Q: What does TASK give for Sn on Si's site near the interface of SiO2 on the polar faces of 4H-SiC (1.2 Å into the amorphous SiO2 from interface 2, the C face, (000-1), of 4H-SiC against SiO2, at a site bonded to 1 C + 3 O) (remark: one site in one model; shallow levels aren't counted; includes a wider rearrangement of the stack; its depth differs with its charge)?
A: The stable charge with the Fermi level at the VBM of 4H-SiC is 0.00 e and the stable charge with the Fermi level at the CBM of 4H-SiC is -2 e.